First-principles data

TASK predicts that a substitutional carbon defect (C_Si) near the SiO2-on-SiC interface (4H polytype, (1-100) plane) (4H-SiC side of interface 2, 1.3 Å deep, C_3O_1 site) (remark: one site in one model; one charge is only metastable; includes a wider rearrangement of the stack; its rebonding leaves an atom further out short of a bond; the same calculation in HSE06 missed its lab check) has a position of the +2/+1 charge transition level relative to the valence-band maximum of 4H-SiC of -2.11 eV.